Calculated properties

With r²SCAN+rVV10, we obtain for the reaction Al* + 3 F* + 2 Hacac(g) → AlF(acac)2(g) + 2 HF(g) at the added Al atom (originally bonded to 5 F) on α-AlF3(01-12) with one extra AlF3 formula unit (1.92 nm² cell) (remark: this method missed its lab check on which materials etch) an overall reaction energy per removed atom of 2.40 eV.
Calculations on the reaction Al* + 3 F* + Hacnac(g) → Al vacancy + AlF2(acnac)(g) + HF(g) (acnac = 4-iminopent-2-en-2-olate) at a top Al atom (originally bonded to 3 O and 3 F) on fluorinated α-Al2O3(0001), with 15.3 F per nm² (1.37 nm² cell) with r²SCAN+rVV10 (remark: this method missed its lab check on which materials etch) yield an overall reaction energy per removed atom of 3.78 eV.